formula, symmetry, case, theory, maximum first-shell N–neighbour separation r_max [Å], (001) out-of-plane strain [%]
InGa2Sc3N6, Amm2, -1% biaxial strain in the (001) plane, DFT (r2SCAN), 2.264, 1.044